Calculated properties

We ran DFT (r2SCAN) on CsCl-type NiAl with its (110) face coated by a thin layer of melt-quenched SiC (43 atoms/nm² layer, averaged over 2 samples, 93 Å² surface cell) (remark: a learned potential made the layer) and found that its mean Al-C nearest-neighbour distance for bonds between added atoms and the substrate is 2.05 Å, its mean Al-Si nearest-neighbour distance for bonds between added atoms and the substrate is 2.63 Å, its mean Ni-C nearest-neighbour distance for bonds between added atoms and the substrate is 2.12 Å and its mean Ni-Si nearest-neighbour distance for bonds between added atoms and the substrate is 2.40 Å.
When face-centered cubic Al(111) coated with a thin melt-quenched SiOCH film (52 atoms/nm² layer, averaged over 2 samples, 111 Å² surface cell) is calculated with DFT (r2SCAN) (remark: a learned potential made the layer), the mean Al-C nearest-neighbour distance for bonds between added atoms and the substrate is 2.00 Å, the mean Al-H nearest-neighbour distance for bonds between added atoms and the substrate is 1.74 Å, the mean Al-O nearest-neighbour distance for bonds between added atoms and the substrate is 1.83 Å and the mean Al-Si nearest-neighbour distance for bonds between added atoms and the substrate is 2.63 Å.
We ran DFT (r2SCAN) on CsCl-type RuAl with its (110) face coated by a thin layer of melt-quenched SiOCH (57 atoms/nm² layer, averaged over 2 samples, 101 Å² surface cell) (remark: a learned potential made the layer) and found that its mean Al-C nearest-neighbour distance for bonds between added atoms and the substrate is 2.34 Å, its mean Al-O nearest-neighbour distance for bonds between added atoms and the substrate is 1.83 Å, its mean Ru-C nearest-neighbour distance for bonds between added atoms and the substrate is 1.94 Å, its mean Ru-H nearest-neighbour distance for bonds between added atoms and the substrate is 1.79 Å, its mean Ru-O nearest-neighbour distance for bonds between added atoms and the substrate is 2.26 Å and its mean Ru-Si nearest-neighbour distance for bonds between added atoms and the substrate is 2.38 Å.
When D022 Al3Hf(112) with one adsorbed C atom per cell (116 Å² surface supercell) is calculated with DFT (r2SCAN), the mean Al-C nearest-neighbour distance for bonds between added atoms and the substrate is 2.00 Å and the mean Hf-C nearest-neighbour distance for bonds between added atoms and the substrate is 2.31 Å.